DFT results

Crystal, Case, Functional, Remark, Quadrupole coupling C_Q of ¹⁷O [MHz], Field-gradient asymmetry η
amorphous Ga-Zn-O with Ga:Zn = 2:1, "O atom (neighbours Ga at 1.83 Å (which has 3 O), Zn at 1.90 Å (4 O), Zn at 1.97 Å (4 O); 1.8 Å from the defect) at an O vacancy with one H 3.5 Å away (charge -1; as H on metal; the missing O was bonded to 2 Ga and 1 Zn; the metals nearest to the vacant site are Ga at 1.3 Å, Ga at 1.8 Å, Zn at 2.1 Å, Ga at 3.2 Å and Ga at 3.5 Å)", LAK on r2SCAN geometries, such values missed their lab check; a learned potential made the glass; metals trap two of the electrons, 3.39, 0.28